Q: What does r2SCAN+U+rVV10 shifted to the HSE06 gap give for BiCsI₆V (P312)?
A: The refractive index at 589 nm (across c) is 2.28 and the refractive index at 589 nm (along c) is 2.16.

Q: What does r2SCAN shifted to the HSE06 gap give for F₂Mg₃O₄Si norbergite?
A: The refractive index at 589 nm (along a) is 1.55, the refractive index at 589 nm (along b) is 1.55 and the refractive index at 589 nm (along c) is 1.57.
In experiments on it, the refractive index is 1.573 (norbergite, at 589 nm).

Q: What does r2SCAN+rVV10 shifted to the HSE06 gap give for C₁₁H₁₅Cl₆NO₃ (P2₁)?
A: The refractive index at 589 nm (along b) is 1.65, the refractive index at 589 nm (perpendicular to the ab plane) is 1.67 and the refractive index at 589 nm (along a) is 1.70.

Task: estimate the r2SCAN+rVV10 shifted to the HSE06 gap result for Cs₄GeS₄ (P4₂/nmc).
Answer: refractive index at 589 nm (across c) 1.99 and refractive index at 589 nm (along c) 1.98

Q: What does r2SCAN shifted to the HSE06 gap give for O₁₂PoSc₆ (R3̄)?
A: The refractive index at 589 nm (across c) is 2.17 and the refractive index at 589 nm (along c) is 2.12.

Task: estimate the r2SCAN shifted to the HSE06 gap result for Si (Cm).
Answer: refractive index at 589 nm (at 15° from c) 3.73, refractive index at 589 nm (at 11° from a) 3.85 and refractive index at 589 nm (along b) 3.87
Measurements on Si (Fd-3m) find a refractive index of 3.5 (at 1300 nm).

Q: What does r2SCAN shifted to the HSE06 gap give for MnN₆Na₃Np₂ (C2/m)?
A: The refractive index at 589 nm (nearly perpendicular to the ab plane) is 2.27, the refractive index at 589 nm (along b) is 2.90 and the refractive index at 589 nm (at 8° from a) is 3.36.

Q: What does r2SCAN+rVV10 shifted to the HSE06 gap give for KNa₅P₂ (Immm)?
A: The refractive index at 589 nm (along a) is 2.71, the refractive index at 589 nm (along b) is 2.64 and the refractive index at 589 nm (along c) is 2.92.

Q: What does r2SCAN shifted to the HSE06 gap give for Ba3SrSb2O9 (P-3m1)?
A: The refractive index at 589 nm (across c) is 2.00 and the refractive index at 589 nm (along c) is 2.01.

Q: What does r2SCAN+rVV10 shifted to the HSE06 gap give for KAgB2Br8 (R-3)?
A: The refractive index at 589 nm (across c) is 1.94 and the refractive index at 589 nm (along c) is 1.93.

Task: estimate the r2SCAN+U shifted to the HSE06 gap result for MnO₆Pd₃ (Cmmm).
Answer: refractive index at 589 nm (along a) 4.22, refractive index at 589 nm (along b) 3.79 and refractive index at 589 nm (along c) 3.44

Task: estimate the r2SCAN+rVV10 shifted to the HSE06 gap result for Cs2Sc2NpS6 (C2/m).
Answer: refractive index at 589 nm (perpendicular to the ab plane) 2.13, refractive index at 589 nm (along a) 2.31 and refractive index at 589 nm (along b) 2.32

Task: estimate the r2SCAN shifted to the HSE06 gap with spin–orbit coupling result for CuPbScSe₃ (Cmcm).
Answer: refractive index at 589 nm (along a) 4.49, refractive index at 589 nm (along b) 4.46 and refractive index at 589 nm (along c) 4.63

Q: What does r2SCAN+rVV10 shifted to the HSE06 gap give for CrCuO₄ (Imma)?
A: The refractive index at 589 nm (along a) is 2.43, the refractive index at 589 nm (along b) is 2.39 and the refractive index at 589 nm (along c) is 2.22.

Task: estimate the r2SCAN shifted to the HSE06 gap result for K2NiF4-type Ca₂O₄Si (I4/mmm).
Answer: refractive index at 589 nm (across c) 1.83 and refractive index at 589 nm (along c) 1.84
As measured, Ca2O4Si (phase not stated) has a refractive index of 1.738 (at 589 nm, along c, uniaxial positive form). As measured, Ca2O4Si (α, P63/mmc) has a refractive index of 1.724 (at 589 nm, in the basal plane).

Q: What does r2SCAN shifted to the HSE06 gap give for Al₂AsCuSe₂ (I4̄m2)?
A: The refractive index at 589 nm (across c) is 2.77 and the refractive index at 589 nm (along c) is 2.89.

Q: What does r2SCAN+rVV10 shifted to the HSE06 gap give for AgCs₂NbSe₄ (Fddd)?
A: The refractive index at 589 nm (along a) is 2.52, the refractive index at 589 nm (along b) is 2.42 and the refractive index at 589 nm (along c) is 2.39.

Task: estimate the r2SCAN shifted to the HSE06 gap result for Ba₃Ga₂O₈Y (C2/m).
Answer: refractive index at 589 nm (along b) 1.84, refractive index at 589 nm (along c) 1.93 and refractive index at 589 nm (perpendicular to the bc plane) 2.14

Q: What does r2SCAN shifted to the HSE06 gap give for AlCeH₆ (R3̄m)?
A: The refractive index at 589 nm (across c) is 2.17 and the refractive index at 589 nm (along c) is 2.20.

Q: What does r2SCAN+rVV10 shifted to the HSE06 gap give for Br₆HoSb (C2)?
A: The refractive index at 589 nm (perpendicular to the ab plane) is 2.20, the refractive index at 589 nm (along a) is 2.28 and the refractive index at 589 nm (along b) is 2.28.

Task: estimate the r2SCAN+U+rVV10 shifted to the HSE06 gap result for C₄H₁₆Mn₂N₂O₁₄P₂ (P2₁/c).
Answer: refractive index at 589 nm (along b) 1.58, refractive index at 589 nm (at 24° from a) 1.59 and refractive index at 589 nm (at 36° from c) 1.66

Q: What does r2SCAN shifted to the HSE06 gap give for K₂(H₆TeO₆)(NO₃)₂·2H₂O (P2₁/c)?
A: The refractive index at 589 nm (at 38° from a) is 1.46, the refractive index at 589 nm (at 27° from c) is 1.60 and the refractive index at 589 nm (along b) is 1.62.

Q: What does r2SCAN+rVV10 shifted to the HSE06 gap give for CdCl₈Li₃Tl₃ (R3̄m)?
A: The refractive index at 589 nm (across c) is 1.98 and the refractive index at 589 nm (along c) is 2.06.

Task: estimate the r2SCAN shifted to the HSE06 gap result for Ag₂O₅Te (Cc).
Answer: refractive index at 589 nm (along b) 2.18, refractive index at 589 nm (at 21° from c) 1.77 and refractive index at 589 nm (at 53° from a) 2.90